Simulation summary

r2SCAN meta-GGA gives Hf$_{6}$ZnAl in P4/mmm a ρλ along the worst axis of 15.7 ×10⁻¹⁶ Ω m².
r2SCAN meta-GGA gives CaLa$_{3}$Zn$_{3}$ in Cmmm a ρλ along the worst axis of 44.3 ×10⁻¹⁶ Ω m².
r2SCAN+rVV10 predicts that Y5TeSe4 in C2/m has a ρλ along the worst axis of 21.0 ×10⁻¹⁶ Ω m².
r2SCAN meta-GGA gives LaYMo2Si2C in Cm a ρλ along the worst axis of 81.6 ×10⁻¹⁶ Ω m².
r2SCAN meta-GGA gives CaMg$_{2}$In$_{9}$ in P4/mmm a ρλ along the worst axis of 12.6 ×10⁻¹⁶ Ω m².
r2SCAN meta-GGA predicts that ScZn$_{2}$Sn$_{2}$ in Cmcm has a ρλ along the worst axis of 28.7 ×10⁻¹⁶ Ω m².
r2SCAN meta-GGA predicts that YIr$_{2}$Ge$_{2}$ in I4/mmm has a ρλ along the worst axis of 23.9 ×10⁻¹⁶ Ω m².
r2SCAN meta-GGA predicts that Fe$_{3}$Si$_{4}$ in C2/m has a ρλ along the worst axis of 60.6 ×10⁻¹⁶ Ω m².